{"compound": "Si2CO6", "space_group": "C2, #5", "system": "-1% biaxial strain in the (001) plane", "method": "DFT (LDA)", "longest distance from O to its first shell of neighbours [Å]": 1.609, "strain normal to the (001) plane [%]": 0.590}
{"compound": "tungsten molybdenum oxide WMoO6", "space_group": "Pm, #6", "method": "rev-vdW-DF2", "calculated band gap [eV]": 1.36}